Simulation summary

Within r2SCAN+rVV10, LiMg4SbTe3 (R3m) is found to have a total magnetic moment per atom of 0.00 Bohr magnetons per atom.
The (01-12) surface of BaMnO2 (P3_121) was studied in r²SCAN (remark: on (01−12), next to Ba and Mn), where its ΔE‡_diss from H2(g) (r²SCAN) equals 0.84 eV.
Sc2Hf5S13 (R3) was studied in r2SCAN+rVV10, where its ΔHf equals -1.89 eV per atom.
LiGa2ZrTa3O13 (P2_1) was studied in r²SCAN, where its STH binding energy equals 1.05 eV and its separation between the STH level and the top of the valence band equals 2.39 eV.
The (110) surface of CuBe2AlS4 (Pmn21) was studied in r²SCAN, where its E_surf equals 0.42 J/m^2.
Within r²SCAN, Ti5CN3 (R3) is found to have a density ρ of 5.08 g/cm³, an energy above the convex hull of competing phases of 33 meV atom⁻¹, an energy of cohesion of 6.64 eV per atom and a DOS at EF of 0.46 per eV per atom.
Within r²SCAN, the (110) surface of TiMnAl (Imma) is found to have an E_surf of 1.92 J/m^2.
Within r²SCAN, kesterite copper zinc tin selenide (I-4) is found to have a density ρ of 5.63 g/cm³, an energy above the convex hull of competing phases of 6 meV atom⁻¹ and an energy of cohesion of 3.30 eV per atom. Measurements on it find a density of 5.67 g/cm³.
Within r²SCAN, a neutral O vacancy in Bi3Ge3O11 (Pn-3) (O-rich) is found to have a defect formation enthalpy ΔHf of -0.17 eV.
GeTa4Mo4Se15 (Cm) was studied in r²SCAN, where its maximum local moment m_max equals 0.33 Bohr magnetons, its μ0M equals 0.00 T and its unsigned degree of spin polarisation at EF equals 50 %.
Ca2Sb2O5 (P2_1/m) was studied in r²SCAN, where its volume per atom equals 16.3 Å3/atom.
Within r2SCAN+rVV10, HfTi3O8 (P2/c) is found to have a G-modulus of 81 GPa and an E of 215 GPa.
Interstitial He in KNaLa2V2O8 (P21/m) was studied in r²SCAN, where its He binding energy (one added atom) equals -0.48 eV, its ΔV on adding one He atom equals 5.1 Å3 and its change in total magnetic moment of the cell on adding one He atom equals 0.00 Bohr magnetons.
AgCdInSe3 (Cm) was studied in HSE, where its calculated minimum vertical gap between the valence and conduction bands equals 0.74 eV and its calculated band gap with SOC equals 0.71 eV.
Within HSE, Ba3CrNb32O56 (Pm) is found to have a calculated VBM–CBM gap of 0.83 eV.
Within r2SCAN+D4, Hg(NO3)2 (P-3) is found to have a ΔHf of -0.32 eV per atom.
Nb4CN4 (I4/m) was studied in r²SCAN, where its bulk modulus K equals 264 GPa.
The (113) surface of Ti3GeSi2 (Cmcm) (slab: large) was studied in BEEF-vdW, on RPBE's structures, where its adsorption energy ΔE_H calculated with the BEEF-vdW functional equals -0.22 eV, its adsorption energy ΔE_N calculated with the BEEF-vdW functional equals -1.12 eV and its ΔE_H* − ΔE_N* from BEEF-vdW equals 0.91 eV.
The (001) surface of Sr2TeF2 (I4/mmm) was studied in r²SCAN, where its E_surf equals 0.66 J/m^2.
Within r²SCAN, RuV(BO3)2 (R-3) is found to have a total magnetic moment per atom of 0.10 Bohr magnetons per atom.
chalcopyrite MgGeSb2 was studied in RPBE (remark: −0.22 eV and −0.33 eV on other faces), where its RPBE adsorption energy of O relative to that of CO equals -0.05 eV.
Within r2SCAN+rVV10, BaYAgTe3 (Cmcm) is found to have a density ρ of 6.19 g/cm³, an energy above the convex hull of competing phases of -32 meV atom⁻¹ and an energy of cohesion of 4.37 eV per atom.
Within r2SCAN+rVV10, KTeO3 (Fm-3m) is found to have a ΔHf of -1.42 eV per atom.
The (11-20) surface of Ca27PdC27Se8 (P-6m2) was studied in r²SCAN, where its ionization energy equals 3.32 eV.